First-principles data

| crystal | system | functional | remark | activation enthalpy at 298 K (from separated reactants, singlet path) [kJ/mol] |
|---|---|---|---|---|
| gas-phase oxidative addition Ru(PhEt) + H2O → RuH(PhEt)(OH) | PhEt: ethylbenzene | PBE0-D3(BJ)//ωB97X-D3(BJ) (ωB97X-V for some structures) | the same calculation in ωB97M-V missed its lab check on activation energies | 20.0 |
| IrH(CO)3 + H2O → IrH2(OH)(CO)3 (gas phase, oxidative addition) | - | CCSD(T)//ωB97X-D3(BJ) | the same calculation in ωB97M-V missed its lab check on activation energies; its basis overbinds saddles with such heavy atoms, so the barrier is probably too low | 134.6 |
| gas-phase ligand exchange SiH3N(CH3)2 + Zn(C2H5)2 → SiH3CH2CH3 + Zn(N(CH3)2)(C2H5) | - | ωB97M-V//ωB97X-D3(BJ) | not checked against measurements | 64.3 |
| gas-phase oxidative addition MoCp(CO)(NO) + H2O → MoHCp(OH)(CO)(NO) | - | PW6B95-D3(BJ)//ωB97X-D3(BJ) (ωB97X-V for some structures) | the same calculation in ωB97M-V missed its lab check on activation energies | 6.2 |